Relaxed structures from a DFT study of an adlayer of cod on Rh(100)

They can include metastable forms and reference structures, such as a clean host or a free molecule. Learned potentials proposed many of the starting structures, and made any amorphous part.

A slab (C8H12Rh80), relaxed in rev-vdW-DF2 with the first 48 atoms held:
100
Lattice="10.7803 0 0 0 10.7803 0 0 0 27.5" pbc="T T F"
Rh 0 0 6
Rh 2.695 0 6
Rh 5.39 0 6
Rh 8.085 0 6
Rh 0 2.695 6
Rh 2.695 2.695 6
Rh 5.39 2.695 6
Rh 8.085 2.695 6
Rh 0 5.39 6
Rh 2.695 5.39 6
Rh 5.39 5.39 6
Rh 8.085 5.39 6
Rh 0 8.085 6
Rh 2.695 8.085 6
Rh 5.39 8.085 6
Rh 8.085 8.085 6
Rh 1.347 1.347 7.906
Rh 4.043 1.347 7.906
Rh 6.738 1.347 7.906
Rh 9.433 1.347 7.906
Rh 1.347 4.043 7.906
Rh 4.043 4.043 7.906
Rh 6.738 4.043 7.906
Rh 9.433 4.043 7.906
Rh 1.347 6.738 7.906
Rh 4.043 6.738 7.906
Rh 6.738 6.738 7.906
Rh 9.433 6.738 7.906
Rh 1.347 9.433 7.906
Rh 4.043 9.433 7.906
Rh 6.738 9.433 7.906
Rh 9.433 9.433 7.906
Rh 0 0 9.811
Rh 2.695 0 9.811
Rh 5.39 0 9.811
Rh 8.085 0 9.811
Rh 0 2.695 9.811
Rh 2.695 2.695 9.811
Rh 5.39 2.695 9.811
Rh 8.085 2.695 9.811
Rh 0 5.39 9.811
Rh 2.695 5.39 9.811
Rh 5.39 5.39 9.811
Rh 8.085 5.39 9.811
Rh 0 8.085 9.811
Rh 2.695 8.085 9.811
Rh 5.39 8.085 9.811
Rh 8.085 8.085 9.811
Rh 1.34 1.347 11.745
Rh 4.042 1.352 11.725
Rh 6.744 1.35 11.74
Rh 1.348 4.041 11.731
Rh 4.043 4.043 11.724
Rh 6.737 4.044 11.731
Rh 9.433 4.042 11.733
Rh 1.342 6.735 11.739
Rh 4.044 6.733 11.725
Rh 6.745 6.738 11.745
Rh 1.354 9.436 11.736
Rh 4.043 9.433 11.722
Rh 6.732 9.429 11.737
Rh 9.433 9.433 11.733
Rh 9.438 1.343 11.757
Rh 9.428 6.742 11.757
Rh 2.709 0.012 13.544
Rh 5.375 0.01 13.542
Rh 2.711 8.075 13.541
Rh 5.377 8.073 13.544
Rh 0.001 2.705 13.563
Rh 2.696 2.699 13.555
Rh 5.39 2.698 13.555
Rh 8.084 2.711 13.559
Rh 0.001 5.375 13.558
Rh 2.696 5.387 13.555
Rh 5.39 5.386 13.556
Rh 8.084 5.38 13.563
Rh 0.006 8.11 13.581
Rh 8.084 8.102 13.633
Rh 0.003 10.762 13.633
Rh 8.081 10.755 13.583
H 1.321 8.28 15.609
C 0.269 8.651 15.614
C 7.829 10.205 15.618
H 6.778 10.577 15.614
H 6.823 8.344 15.7
C 7.86 8.743 15.679
C 0.238 10.113 15.677
H 1.275 10.513 15.695
H 10.288 6.718 16.048
H 8.59 1.357 16.059
C 8.677 0.338 16.481
C 10.203 7.735 16.475
C 10.171 0.038 16.725
C 8.71 8.036 16.724
H 10.652 1.004 16.943
H 8.229 7.07 16.942
H 8.183 0.402 17.473
H 10.699 7.665 17.466
H 8.618 8.63 17.653
H 10.266 10.222 17.653

A slab (C8H12Rh80), relaxed in rev-vdW-DF2 with the first 48 atoms held:
100
Lattice="10.7803 0 0 0 10.7803 0 0 0 27.5" pbc="T T F"
Rh 0 0 6
Rh 2.695 0 6
Rh 5.39 0 6
Rh 8.085 0 6
Rh 0 2.695 6
Rh 2.695 2.695 6
Rh 5.39 2.695 6
Rh 8.085 2.695 6
Rh 0 5.39 6
Rh 2.695 5.39 6
Rh 5.39 5.39 6
Rh 8.085 5.39 6
Rh 0 8.085 6
Rh 2.695 8.085 6
Rh 5.39 8.085 6
Rh 8.085 8.085 6
Rh 1.347 1.347 7.906
Rh 4.043 1.347 7.906
Rh 6.738 1.347 7.906
Rh 9.433 1.347 7.906
Rh 1.347 4.043 7.906
Rh 4.043 4.043 7.906
Rh 6.738 4.043 7.906
Rh 9.433 4.043 7.906
Rh 1.347 6.738 7.906
Rh 4.043 6.738 7.906
Rh 6.738 6.738 7.906
Rh 9.433 6.738 7.906
Rh 1.347 9.433 7.906
Rh 4.043 9.433 7.906
Rh 6.738 9.433 7.906
Rh 9.433 9.433 7.906
Rh 0 0 9.811
Rh 2.695 0 9.811
Rh 5.39 0 9.811
Rh 8.085 0 9.811
Rh 0 2.695 9.811
Rh 2.695 2.695 9.811
Rh 5.39 2.695 9.811
Rh 8.085 2.695 9.811
Rh 0 5.39 9.811
Rh 2.695 5.39 9.811
Rh 5.39 5.39 9.811
Rh 8.085 5.39 9.811
Rh 0 8.085 9.811
Rh 2.695 8.085 9.811
Rh 5.39 8.085 9.811
Rh 8.085 8.085 9.811
Rh 6.725 1.339 11.737
Rh 9.446 1.357 11.737
Rh 1.345 4.035 11.741
Rh 4.029 4.032 11.745
Rh 6.735 4.04 11.724
Rh 9.434 4.046 11.723
Rh 1.349 6.739 11.722
Rh 4.041 6.737 11.722
Rh 6.742 6.737 11.717
Rh 9.428 6.739 11.717
Rh 1.361 9.444 11.745
Rh 4.045 9.441 11.741
Rh 6.736 9.43 11.724
Rh 9.435 9.436 11.724
Rh 1.361 1.335 11.755
Rh 4.029 1.36 11.755
Rh 8.086 0 13.547
Rh 8.085 2.695 13.546
Rh 2.697 5.404 13.542
Rh 5.397 5.402 13.545
Rh 10.771 5.416 13.542
Rh 2.693 8.073 13.542
Rh 5.399 8.06 13.542
Rh 10.774 8.074 13.545
Rh 5.412 2.729 13.553
Rh 10.735 2.705 13.591
Rh 8.083 5.391 13.553
Rh 8.087 8.085 13.553
Rh 10.759 10.746 13.553
Rh 5.435 10.77 13.591
Rh 2.698 2.704 13.703
Rh 2.692 10.773 13.707
C 4.064 0.196 15.549
H 0.057 0.753 15.535
H 5.334 1.944 15.537
C 1.321 2.506 15.545
H 0.493 3.274 15.499
H 4.893 10.21 15.502
C 2.587 3.138 15.777
H 2.535 4.24 15.807
H 2.846 9.245 15.815
C 2.799 10.347 15.783
C 0.815 1.239 16.212
C 4.572 1.465 16.212
C 1.744 0.129 16.716
C 3.646 2.583 16.709
H 4.312 3.419 16.976
H 1.081 10.076 16.998
H 5.192 1.136 17.07
H 0.189 1.568 17.066
H 2.239 0.445 17.651
H 3.156 2.28 17.65

A slab (C8H12Rh80), relaxed in rev-vdW-DF2 with the first 48 atoms held:
100
Lattice="10.7803 0 0 0 10.7803 0 0 0 27.5" pbc="T T F"
Rh 0 0 6
Rh 2.695 0 6
Rh 5.39 0 6
Rh 8.085 0 6
Rh 0 2.695 6
Rh 2.695 2.695 6
Rh 5.39 2.695 6
Rh 8.085 2.695 6
Rh 0 5.39 6
Rh 2.695 5.39 6
Rh 5.39 5.39 6
Rh 8.085 5.39 6
Rh 0 8.085 6
Rh 2.695 8.085 6
Rh 5.39 8.085 6
Rh 8.085 8.085 6
Rh 1.347 1.347 7.906
Rh 4.043 1.347 7.906
Rh 6.738 1.347 7.906
Rh 9.433 1.347 7.906
Rh 1.347 4.043 7.906
Rh 4.043 4.043 7.906
Rh 6.738 4.043 7.906
Rh 9.433 4.043 7.906
Rh 1.347 6.738 7.906
Rh 4.043 6.738 7.906
Rh 6.738 6.738 7.906
Rh 9.433 6.738 7.906
Rh 1.347 9.433 7.906
Rh 4.043 9.433 7.906
Rh 6.738 9.433 7.906
Rh 9.433 9.433 7.906
Rh 0 0 9.811
Rh 2.695 0 9.811
Rh 5.39 0 9.811
Rh 8.085 0 9.811
Rh 0 2.695 9.811
Rh 2.695 2.695 9.811
Rh 5.39 2.695 9.811
Rh 8.085 2.695 9.811
Rh 0 5.39 9.811
Rh 2.695 5.39 9.811
Rh 5.39 5.39 9.811
Rh 8.085 5.39 9.811
Rh 0 8.085 9.811
Rh 2.695 8.085 9.811
Rh 5.39 8.085 9.811
Rh 8.085 8.085 9.811
Rh 9.436 1.348 11.726
Rh 1.359 1.365 11.746
Rh 4.037 1.354 11.742
Rh 6.735 1.352 11.726
Rh 1.348 4.043 11.747
Rh 6.724 4.045 11.743
Rh 9.431 4.042 11.731
Rh 1.346 6.733 11.739
Rh 4.046 6.74 11.738
Rh 6.735 6.732 11.739
Rh 9.428 6.737 11.728
Rh 1.349 9.436 11.73
Rh 4.041 9.44 11.726
Rh 6.743 9.431 11.719
Rh 9.431 9.434 11.721
Rh 4.029 4.027 11.752
Rh 2.697 0.007 13.546
Rh 8.093 2.694 13.547
Rh 10.762 2.686 13.545
Rh 5.407 8.104 13.538
Rh 0 10.774 13.55
Rh 5.398 10.768 13.54
Rh 8.085 0.002 13.553
Rh 5.415 2.673 13.565
Rh 2.698 5.416 13.592
Rh 5.354 5.381 13.629
Rh 8.081 5.387 13.56
Rh 10.755 5.404 13.556
Rh 2.686 8.109 13.553
Rh 8.088 8.085 13.553
Rh 10.77 8.092 13.55
Rh 2.692 2.716 13.763
H 3.097 7.052 15.529
H 5.381 2.526 15.582
C 4.547 5.502 15.637
C 3.143 5.935 15.59
H 0.495 4.452 15.651
C 3.259 2.394 15.836
C 1.933 2.9 15.84
H 5.229 6.372 15.761
H 3.29 1.293 15.867
H 1.183 2.094 15.877
C 4.594 2.925 16.301
C 1.322 4.179 16.355
C 4.937 4.389 16.591
C 2.144 5.438 16.625
H 6.031 4.419 16.714
H 1.415 6.247 16.794
H 4.854 2.348 17.212
H 0.791 3.918 17.293
H 4.521 4.648 17.585
H 2.683 5.311 17.583

A slab (C8H12Rh80), relaxed in rev-vdW-DF2 with the first 48 atoms held:
100
Lattice="10.7803 0 0 0 10.7803 0 0 0 27.5" pbc="T T F"
Rh 0 0 6
Rh 2.695 0 6
Rh 5.39 0 6
Rh 8.085 0 6
Rh 0 2.695 6
Rh 2.695 2.695 6
Rh 5.39 2.695 6
Rh 8.085 2.695 6
Rh 0 5.39 6
Rh 2.695 5.39 6
Rh 5.39 5.39 6
Rh 8.085 5.39 6
Rh 0 8.085 6
Rh 2.695 8.085 6
Rh 5.39 8.085 6
Rh 8.085 8.085 6
Rh 1.347 1.347 7.906
Rh 4.043 1.347 7.906
Rh 6.738 1.347 7.906
Rh 9.433 1.347 7.906
Rh 1.347 4.043 7.906
Rh 4.043 4.043 7.906
Rh 6.738 4.043 7.906
Rh 9.433 4.043 7.906
Rh 1.347 6.738 7.906
Rh 4.043 6.738 7.906
Rh 6.738 6.738 7.906
Rh 9.433 6.738 7.906
Rh 1.347 9.433 7.906
Rh 4.043 9.433 7.906
Rh 6.738 9.433 7.906
Rh 9.433 9.433 7.906
Rh 0 0 9.811
Rh 2.695 0 9.811
Rh 5.39 0 9.811
Rh 8.085 0 9.811
Rh 0 2.695 9.811
Rh 2.695 2.695 9.811
Rh 5.39 2.695 9.811
Rh 8.085 2.695 9.811
Rh 0 5.39 9.811
Rh 2.695 5.39 9.811
Rh 5.39 5.39 9.811
Rh 8.085 5.39 9.811
Rh 0 8.085 9.811
Rh 2.695 8.085 9.811
Rh 5.39 8.085 9.811
Rh 8.085 8.085 9.811
Rh 1.344 1.341 11.747
Rh 6.728 1.345 11.739
Rh 4.023 1.362 11.747
Rh 9.439 1.357 11.738
Rh 1.351 4.033 11.744
Rh 4.037 4.034 11.741
Rh 6.736 4.042 11.728
Rh 9.437 4.046 11.726
Rh 1.35 6.734 11.726
Rh 4.044 6.732 11.723
Rh 6.74 6.742 11.722
Rh 9.429 6.739 11.719
Rh 1.352 9.435 11.741
Rh 4.049 9.433 11.735
Rh 6.734 9.437 11.736
Rh 9.429 9.436 11.727
Rh 8.091 2.697 13.547
Rh 2.7 5.393 13.546
Rh 5.4 5.406 13.546
Rh 10.775 5.411 13.545
Rh 2.691 8.066 13.544
Rh 5.399 8.075 13.547
Rh 10.773 8.075 13.547
Rh 5.356 0.033 13.629
Rh 8.078 0.004 13.555
Rh 5.412 2.726 13.564
Rh 10.745 2.708 13.584
Rh 8.083 5.393 13.554
Rh 8.084 8.09 13.554
Rh 2.705 10.749 13.605
Rh 10.749 10.75 13.557
Rh 2.713 2.674 13.717
H 0.322 0.677 15.541
H 5.565 2.197 15.496
H 0.628 3.205 15.53
C 4.526 0.279 15.642
C 1.493 2.486 15.574
H 3.276 9.368 15.68
C 3.188 10.471 15.662
C 2.738 3.159 15.79
H 2.654 4.26 15.808
H 5.315 10.309 15.87
C 1.069 1.184 16.214
C 4.883 1.638 16.217
C 2.099 0.134 16.637
C 3.845 2.662 16.707
H 1.516 10.013 16.888
H 4.436 3.548 16.991
H 0.459 1.445 17.103
H 5.588 1.464 17.053
H 2.583 0.445 17.578
H 3.384 2.302 17.643

A slab (C8H12Rh80), relaxed in rev-vdW-DF2 with the first 48 atoms held:
100
Lattice="10.7803 0 0 0 10.7803 0 0 0 27.5" pbc="T T F"
Rh 0 0 6
Rh 2.695 0 6
Rh 5.39 0 6
Rh 8.085 0 6
Rh 0 2.695 6
Rh 2.695 2.695 6
Rh 5.39 2.695 6
Rh 8.085 2.695 6
Rh 0 5.39 6
Rh 2.695 5.39 6
Rh 5.39 5.39 6
Rh 8.085 5.39 6
Rh 0 8.085 6
Rh 2.695 8.085 6
Rh 5.39 8.085 6
Rh 8.085 8.085 6
Rh 1.347 1.347 7.906
Rh 4.043 1.347 7.906
Rh 6.738 1.347 7.906
Rh 9.433 1.347 7.906
Rh 1.347 4.043 7.906
Rh 4.043 4.043 7.906
Rh 6.738 4.043 7.906
Rh 9.433 4.043 7.906
Rh 1.347 6.738 7.906
Rh 4.043 6.738 7.906
Rh 6.738 6.738 7.906
Rh 9.433 6.738 7.906
Rh 1.347 9.433 7.906
Rh 4.043 9.433 7.906
Rh 6.738 9.433 7.906
Rh 9.433 9.433 7.906
Rh 0 0 9.811
Rh 2.695 0 9.811
Rh 5.39 0 9.811
Rh 8.085 0 9.811
Rh 0 2.695 9.811
Rh 2.695 2.695 9.811
Rh 5.39 2.695 9.811
Rh 8.085 2.695 9.811
Rh 0 5.39 9.811
Rh 2.695 5.39 9.811
Rh 5.39 5.39 9.811
Rh 8.085 5.39 9.811
Rh 0 8.085 9.811
Rh 2.695 8.085 9.811
Rh 5.39 8.085 9.811
Rh 8.085 8.085 9.811
Rh 1.347 1.348 11.733
Rh 4.043 1.349 11.731
Rh 6.737 1.348 11.724
Rh 9.432 1.347 11.731
Rh 4.035 4.043 11.745
Rh 6.737 4.038 11.725
Rh 9.438 4.04 11.739
Rh 1.347 6.738 11.733
Rh 4.048 6.734 11.737
Rh 6.737 6.738 11.722
Rh 9.426 6.741 11.736
Rh 4.037 9.436 11.739
Rh 6.738 9.438 11.725
Rh 9.44 9.433 11.744
Rh 1.352 4.047 11.757
Rh 1.343 9.429 11.756
Rh 5.402 5.379 13.545
Rh 8.069 5.38 13.542
Rh 5.405 8.095 13.541
Rh 8.071 8.097 13.544
Rh 2.696 0.016 13.558
Rh 5.39 0.003 13.555
Rh 8.084 0.004 13.555
Rh 10.779 0.01 13.563
Rh 2.696 2.685 13.563
Rh 5.391 2.691 13.556
Rh 8.085 2.692 13.555
Rh 10.779 2.68 13.559
Rh 2.695 5.408 13.634
Rh 10.773 5.417 13.583
Rh 2.7 8.06 13.582
Rh 10.778 8.069 13.63
H 9.452 5.601 15.612
C 10.505 5.969 15.614
C 2.949 7.519 15.618
H 4.002 7.886 15.62
H 3.95 5.655 15.698
C 2.914 6.056 15.68
C 10.539 7.432 15.673
H 9.503 7.833 15.689
H 2.19 9.453 16.048
H 0.479 4.035 16.058
C 0.569 5.054 16.478
C 2.101 8.437 16.475
C 2.063 5.351 16.725
C 0.607 8.14 16.72
H 2.542 4.383 16.941
H 0.127 9.108 16.932
H 0.073 4.994 17.47
H 2.594 8.505 17.468
H 0.51 7.548 17.649
H 2.158 5.945 17.654

A slab (C16H24Rh80), relaxed in rev-vdW-DF2 with the first 48 atoms held:
120
Lattice="10.7803 0 0 0 10.7803 0 0 0 27.5" pbc="T T F"
Rh 0 0 6
Rh 2.695 0 6
Rh 5.39 0 6
Rh 8.085 0 6
Rh 0 2.695 6
Rh 2.695 2.695 6
Rh 5.39 2.695 6
Rh 8.085 2.695 6
Rh 0 5.39 6
Rh 2.695 5.39 6
Rh 5.39 5.39 6
Rh 8.085 5.39 6
Rh 0 8.085 6
Rh 2.695 8.085 6
Rh 5.39 8.085 6
Rh 8.085 8.085 6
Rh 1.347 1.347 7.906
Rh 4.043 1.347 7.906
Rh 6.738 1.347 7.906
Rh 9.433 1.347 7.906
Rh 1.347 4.043 7.906
Rh 4.043 4.043 7.906
Rh 6.738 4.043 7.906
Rh 9.433 4.043 7.906
Rh 1.347 6.738 7.906
Rh 4.043 6.738 7.906
Rh 6.738 6.738 7.906
Rh 9.433 6.738 7.906
Rh 1.347 9.433 7.906
Rh 4.043 9.433 7.906
Rh 6.738 9.433 7.906
Rh 9.433 9.433 7.906
Rh 0 0 9.811
Rh 2.695 0 9.811
Rh 5.39 0 9.811
Rh 8.085 0 9.811
Rh 0 2.695 9.811
Rh 2.695 2.695 9.811
Rh 5.39 2.695 9.811
Rh 8.085 2.695 9.811
Rh 0 5.39 9.811
Rh 2.695 5.39 9.811
Rh 5.39 5.39 9.811
Rh 8.085 5.39 9.811
Rh 0 8.085 9.811
Rh 2.695 8.085 9.811
Rh 5.39 8.085 9.811
Rh 8.085 8.085 9.811
Rh 6.738 1.347 11.743
Rh 9.439 1.336 11.745
Rh 4.037 1.359 11.745
Rh 1.344 4.037 11.733
Rh 4.043 4.043 11.725
Rh 6.742 4.048 11.733
Rh 9.433 4.043 11.719
Rh 1.348 6.737 11.743
Rh 4.05 6.726 11.745
Rh 9.427 6.75 11.745
Rh 1.352 9.438 11.733
Rh 4.043 9.433 11.719
Rh 6.735 9.427 11.734
Rh 9.433 9.433 11.725
Rh 1.348 1.348 11.752
Rh 6.738 6.738 11.753
Rh 2.71 0 13.549
Rh 8.102 2.703 13.539
Rh 10.767 2.695 13.549
Rh 8.1 5.39 13.55
Rh 10.764 5.383 13.539
Rh 2.713 8.092 13.539
Rh 5.375 10.773 13.539
Rh 2.695 2.716 13.635
Rh 5.396 2.722 13.584
Rh 2.691 5.363 13.584
Rh 5.393 5.369 13.636
Rh 0.007 8.112 13.583
Rh 5.377 8.086 13.55
Rh 8.086 8.106 13.637
Rh 0.004 10.759 13.634
Rh 8.082 10.754 13.584
H 6.706 2.888 15.627
C 5.654 3.256 15.617
C 2.439 4.824 15.618
H 1.387 5.192 15.629
H 1.328 8.283 15.623
C 0.276 8.652 15.615
C 7.842 10.219 15.621
H 6.79 10.588 15.634
H 1.423 2.967 15.704
C 2.464 3.358 15.678
C 5.629 4.722 15.678
H 6.67 5.113 15.703
H 6.826 8.363 15.709
C 7.867 8.753 15.681
C 0.251 10.118 15.674
H 1.292 10.508 15.698
H 4.884 1.331 16.07
H 8.617 1.364 16.067
H 3.211 6.749 16.071
H 10.291 6.726 16.075
C 8.695 0.345 16.489
C 4.804 2.35 16.489
C 3.29 5.729 16.49
C 10.209 7.747 16.49
C 10.189 0.04 16.73
C 3.31 2.653 16.73
C 4.784 5.425 16.731
C 8.714 8.048 16.731
H 2.828 1.685 16.948
H 8.234 7.08 16.949
H 10.671 1.007 16.95
H 5.266 6.393 16.951
H 8.205 0.408 17.485
H 5.295 2.292 17.485
H 2.799 5.787 17.485
H 10.701 7.694 17.486
H 3.214 3.248 17.659
H 4.88 4.829 17.659
H 8.617 8.642 17.661
H 10.284 10.223 17.657

A slab (C16H24Rh80), relaxed in rev-vdW-DF2 with the first 48 atoms held:
120
Lattice="10.7803 0 0 0 10.7803 0 0 0 27.5" pbc="T T F"
Rh 0 0 6
Rh 2.695 0 6
Rh 5.39 0 6
Rh 8.085 0 6
Rh 0 2.695 6
Rh 2.695 2.695 6
Rh 5.39 2.695 6
Rh 8.085 2.695 6
Rh 0 5.39 6
Rh 2.695 5.39 6
Rh 5.39 5.39 6
Rh 8.085 5.39 6
Rh 0 8.085 6
Rh 2.695 8.085 6
Rh 5.39 8.085 6
Rh 8.085 8.085 6
Rh 1.347 1.347 7.906
Rh 4.043 1.347 7.906
Rh 6.738 1.347 7.906
Rh 9.433 1.347 7.906
Rh 1.347 4.043 7.906
Rh 4.043 4.043 7.906
Rh 6.738 4.043 7.906
Rh 9.433 4.043 7.906
Rh 1.347 6.738 7.906
Rh 4.043 6.738 7.906
Rh 6.738 6.738 7.906
Rh 9.433 6.738 7.906
Rh 1.347 9.433 7.906
Rh 4.043 9.433 7.906
Rh 6.738 9.433 7.906
Rh 9.433 9.433 7.906
Rh 0 0 9.811
Rh 2.695 0 9.811
Rh 5.39 0 9.811
Rh 8.085 0 9.811
Rh 0 2.695 9.811
Rh 2.695 2.695 9.811
Rh 5.39 2.695 9.811
Rh 8.085 2.695 9.811
Rh 0 5.39 9.811
Rh 2.695 5.39 9.811
Rh 5.39 5.39 9.811
Rh 8.085 5.39 9.811
Rh 0 8.085 9.811
Rh 2.695 8.085 9.811
Rh 5.39 8.085 9.811
Rh 8.085 8.085 9.811
Rh 1.368 1.336 11.74
Rh 6.725 1.337 11.722
Rh 4.023 1.359 11.74
Rh 9.446 1.358 11.722
Rh 1.345 4.035 11.731
Rh 4.029 4.026 11.735
Rh 6.735 4.05 11.731
Rh 9.42 4.058 11.734
Rh 1.334 6.748 11.722
Rh 4.056 6.727 11.722
Rh 6.758 6.748 11.74
Rh 9.413 6.726 11.74
Rh 1.361 9.448 11.734
Rh 4.046 9.44 11.73
Rh 6.751 9.416 11.735
Rh 9.436 9.425 11.731
Rh 8.086 0.014 13.529
Rh 5.406 2.702 13.534
Rh 8.085 2.68 13.529
Rh 0.016 5.382 13.534
Rh 2.695 5.404 13.529
Rh 2.696 8.07 13.529
Rh 5.375 8.092 13.534
Rh 10.765 10.773 13.534
Rh 5.428 0 13.572
Rh 10.743 2.694 13.572
Rh 5.353 5.391 13.572
Rh 0.038 8.084 13.572
Rh 2.703 2.701 13.718
Rh 8.093 5.383 13.717
Rh 8.078 8.092 13.716
Rh 2.688 10.773 13.715
C 4.044 0.171 15.55
H 0.535 3.287 15.486
H 5.926 4.789 15.485
H 10.25 8.684 15.483
H 4.864 10.179 15.482
H 0.051 0.803 15.565
H 5.338 1.895 15.558
C 1.356 2.516 15.555
C 6.746 5.562 15.554
H 10.734 6.194 15.561
H 5.445 7.28 15.562
C 9.431 7.91 15.552
C 2.627 3.133 15.795
H 7.988 3.842 15.821
H 2.599 4.236 15.824
C 8.018 4.945 15.791
C 8.159 8.527 15.791
H 2.807 9.228 15.816
H 8.188 9.63 15.82
C 2.773 10.332 15.787
C 0.824 1.264 16.235
C 4.574 1.423 16.232
C 9.964 6.659 16.233
C 6.213 6.813 16.235
C 1.73 0.126 16.726
C 3.663 2.549 16.735
C 9.058 5.525 16.73
C 7.122 7.945 16.733
H 4.341 3.369 17.028
H 9.741 4.704 17.01
H 6.441 8.765 17.018
H 1.047 10.083 17
H 5.184 1.072 17.092
H 0.226 1.614 17.103
H 5.609 6.462 17.098
H 10.567 7.011 17.097
H 2.23 0.417 17.667
H 3.156 2.241 17.667
H 8.556 5.821 17.668
H 7.627 7.645 17.667

A slab (C16H24Rh80), relaxed in rev-vdW-DF2 with the first 48 atoms held:
120
Lattice="10.7803 0 0 0 10.7803 0 0 0 27.5" pbc="T T F"
Rh 0 0 6
Rh 2.695 0 6
Rh 5.39 0 6
Rh 8.085 0 6
Rh 0 2.695 6
Rh 2.695 2.695 6
Rh 5.39 2.695 6
Rh 8.085 2.695 6
Rh 0 5.39 6
Rh 2.695 5.39 6
Rh 5.39 5.39 6
Rh 8.085 5.39 6
Rh 0 8.085 6
Rh 2.695 8.085 6
Rh 5.39 8.085 6
Rh 8.085 8.085 6
Rh 1.347 1.347 7.906
Rh 4.043 1.347 7.906
Rh 6.738 1.347 7.906
Rh 9.433 1.347 7.906
Rh 1.347 4.043 7.906
Rh 4.043 4.043 7.906
Rh 6.738 4.043 7.906
Rh 9.433 4.043 7.906
Rh 1.347 6.738 7.906
Rh 4.043 6.738 7.906
Rh 6.738 6.738 7.906
Rh 9.433 6.738 7.906
Rh 1.347 9.433 7.906
Rh 4.043 9.433 7.906
Rh 6.738 9.433 7.906
Rh 9.433 9.433 7.906
Rh 0 0 9.811
Rh 2.695 0 9.811
Rh 5.39 0 9.811
Rh 8.085 0 9.811
Rh 0 2.695 9.811
Rh 2.695 2.695 9.811
Rh 5.39 2.695 9.811
Rh 8.085 2.695 9.811
Rh 0 5.39 9.811
Rh 2.695 5.39 9.811
Rh 5.39 5.39 9.811
Rh 8.085 5.39 9.811
Rh 0 8.085 9.811
Rh 2.695 8.085 9.811
Rh 5.39 8.085 9.811
Rh 8.085 8.085 9.811
Rh 9.445 1.341 11.748
Rh 4.034 1.36 11.73
Rh 6.742 1.353 11.727
Rh 4.028 4.028 11.744
Rh 6.726 4.046 11.734
Rh 9.435 4.043 11.727
Rh 1.34 6.73 11.745
Rh 4.042 6.732 11.729
Rh 6.741 6.731 11.745
Rh 1.347 9.442 11.735
Rh 4.037 9.44 11.709
Rh 6.738 9.426 11.717
Rh 9.433 9.433 11.723
Rh 1.352 1.365 11.756
Rh 1.355 4.04 11.751
Rh 9.422 6.745 11.752
Rh 2.706 0.009 13.533
Rh 8.095 2.709 13.544
Rh 2.7 8.102 13.53
Rh 5.383 8.091 13.522
Rh 5.376 10.776 13.519
Rh 5.421 2.677 13.554
Rh 10.764 2.702 13.551
Rh 2.704 5.411 13.609
Rh 5.357 5.375 13.623
Rh 8.085 5.375 13.563
Rh 10.758 5.384 13.556
Rh 8.072 8.107 13.625
Rh 10.767 8.113 13.588
Rh 8.071 10.758 13.573
Rh 10.772 10.762 13.645
Rh 2.7 2.715 13.776
H 5.496 2.494 15.559
C 4.637 5.467 15.647
C 3.217 5.867 15.617
H 3.157 6.979 15.565
C 0.142 8.649 15.633
C 7.738 8.765 15.646
C 7.721 10.233 15.59
H 6.669 10.607 15.581
H 1.189 8.277 15.664
H 6.692 8.385 15.652
C 0.125 10.116 15.7
H 3.426 1.251 15.823
C 3.374 2.352 15.821
H 0.582 4.369 15.753
H 5.295 6.349 15.797
H 1.168 10.492 15.758
H 1.3 2.023 15.899
C 2.039 2.835 15.866
H 8.487 1.373 16.069
H 10.132 6.729 16.071
C 4.711 2.885 16.284
C 1.427 4.095 16.426
C 8.556 0.349 16.483
C 10.051 7.748 16.491
C 5.059 4.348 16.581
C 10.041 0.029 16.747
H 6.158 4.379 16.668
C 2.26 5.348 16.684
C 8.555 8.055 16.714
H 1.543 6.152 16.907
H 8.066 7.088 16.918
H 10.523 0.988 17.002
H 4.976 2.303 17.192
H 0.938 3.814 17.383
H 8.048 0.403 17.471
H 10.526 7.689 17.495
H 4.674 4.595 17.591
H 2.838 5.201 17.617
H 8.447 8.646 17.643
H 10.114 10.195 17.665
